Crystal  Symmetry  System  Theory  Remark  Result
reaction C6H6* → cyclo[CCHCHCHCHCH]* + H* on Ru/Si-terminated CsCl-type RuSi(110) precovered with 14.4 Si per nm²  -  slab area 0.97 × 10⁻¹⁴ cm² per cell  rev-vdW-DF2  -  length of the breaking C-H bond in the transition state 1.34 Å; ν‡ (magnitude of the imaginary frequency, fixed slab) 728 cm-1; net adsorbate charge at the transition state from Bader analysis -0.49 e; ΔE_ZPE‡ for the forward reaction -0.18 eV
amorphous 1:3:2 indium-gallium-zinc oxide  -  O atom (bonded to 2 Ga and 2 Zn; 3.05 Å from the defect) at an O vacancy (charge 0; the missing O was bonded to 2 Ga and 1 Zn; nearest metals Ga at 1.5 Å, Ga at 1.6 Å, Zn at 1.9 Å, Ga at 3.5 Å and Zn at 3.5 Å)  LAK on r2SCAN geometries  such values missed their lab check; a learned potential made the glass  ¹⁷O quadrupole coupling C_Q (eQV_zz/h) -2.80 MHz
Pd2Al3  No. 164  D5₁₃, shear plane (0001), shear direction [-12-10], other five stress components held at zero  DFT-PBEsol  the indices depend on the axes' setting, which may be turned 180° about c from the usual one  τ_true at shear strain γ = 1.4% 0.97 GPa; τ_true at shear strain γ = 3.5% 2.39 GPa; τ_true at shear strain γ = 7% 4.66 GPa; τ_true at shear strain γ = 10.5% 6.83 GPa; τ_true at shear strain γ = 14% 8.52 GPa; τ_true at shear strain γ = 17.5% 9.45 GPa
complexation equilibrium [Pd(H2O)4]²⁺ + I⁻ ⇌ [PdI(H2O)3]⁺ + H2O in water  -  -  PBE0-D3(BJ)/SMD//B3LYP-D4 with 12 explicit outer waters  the same calculation in ωB97M-V/SMD missed its lab check; the method's mean absolute error on like measurements is 3.3 log units; a structure keeps a stray imaginary mode  common logarithm of the equilibrium binding constant at 25 °C 7.9
initially bare rutile-phase GeO2(110) with O replaced by Br (2 Br per O) at an areal density of 1.9 O nm⁻²  -  reaction O(surface) + 2 HBr(g) → 2 Br(surface) + H2O(g), periodic surface cell, 1.07 nm² in area  r2SCAN+rVV10  not checked against measurements; sensitive to the slab's thickness  ΔEr averaged over coverage from 0 to this value -1.30 eV; mean ΔE_rxn from 0.9 nm⁻² up to this coverage -1.28 eV
aqueous conversion of [WO2(C2H3O2)2(OH)(H2O)]⁻ (octahedral, singlet, ligand bound by 2 carboxyl O) to [WO2(C2H3O2)2(OH)]⁻ (octahedral, singlet, ligand bound by 3 carboxyl O)  -  balanced by liquid water; ligand, in any protonation state: acetate  ωB97M-V/SMD//B3LYP-D4 with 12 explicit outer waters and a learned potential's vibrations  not checked against measurements; unsure by about 10 kJ/mol  standard Gibbs energy change (ΔG°, 25 °C) 15.0 kJ mol⁻¹
adsorbed Si2H6 on Si-terminated Mo3Si(110) carrying 17.7 pre-adsorbed F per nm²  -  slab area 1.35 × 10⁻¹⁴ cm² per cell  optB88-vdW//rev-vdW-DF2  the same calculation in rev-vdW-DF2 missed its lab check on clean surfaces; the surface itself rearranges; it may split as it lands  adsorption energy E_ads (negative = bound) -0.42 eV
Cr monomer at an A step (square microfacet) on Pt(111)  -  -  transition-state theory on RPBE with PBEsol's prefactor  the same calculation in r2SCAN+rVV10 missed its lab check on barriers; only a scale, as the barrier is under 3 kT  per-path rate constant for adatom hopping on the terrace at 400 °C 2.2e+11 s⁻¹
non-crystalline In-Ga oxide of metal composition In:Ga = 1:1  -  In atom (bonded to 5 O; 3.61 Å from the defect) at interstitial H (charge -1; as H on metal; nearest metals Ga at 1.7 Å, In at 1.8 Å, Ga at 2.7 Å, In at 3.1 Å and Ga at 3.3 Å)  DFT-r2SCAN  not checked against measurements; a learned potential made the glass; usually not the lowest form at this charge; includes a lasting rearrangement of the glass; without the cell's charged background, about 0.2 eV higher per unit of positive charge; with the core hole its sign may differ  initial-state contribution to the In 1s binding energy shift from the average over In atoms in the defect-free film 0.10 eV; initial-state ΔBE(In 1s) vs. the same atom without the defect 0.02 eV
W transport along the (20-21)/[1-210] symmetric tilt grain boundary in hexagonal close-packed Ru  -  -  RPBE  the same calculation in r2SCAN missed its lab check  energy change on segregation from the lowest-energy site in bulk Ru (negative if energetically favourable) -0.19 eV
gas-phase reaction ReMe(CO)5 → ReMe(CO)4 + CO  -  -  ωB97M-V//PBE0-D3(BJ)  not checked against measurements  G(products) − G(reactants) at 700 K and 1 bar 38 kJ mol⁻¹
non-crystalline In-Zn oxide of metal composition In:Zn = 1:1  -  Zn atom (bonded to 5 O; 3.96 Å from the defect) at an O vacancy with one H 2.3 Å away (charge -1; as H on metal; the missing O was bonded to 1 In and 3 Zn; the metals nearest to the vacant site are In at 1.5 Å, Zn at 1.7 Å, Zn at 1.9 Å, Zn at 2.4 Å and Zn at 3.4 Å)  HSE06 on r2SCAN geometries  such values missed their lab check; a learned potential made the glass; it may ionize in a larger cell; metals trap two of the electrons, and in HSE06 such forms are almost never as stable as charge +1; the sign means little, as η is near 1  ⁶⁷Zn quadrupolar coupling constant C_Q -20.6 MHz